First-principles data

InGaZnO4 in a low-density amorphous state at 5.24 g/cm³, O atom (bonded to 2 Ga and 1 Zn at 1.81 to 1.92 Å), defect-free, quenched sample 5 / r2SCAN (remark: such values missed their lab check; a learned potential made the glass) / quadrupole coupling C_Q of ¹⁷O 5.61 MHz / field-gradient asymmetry η 0.57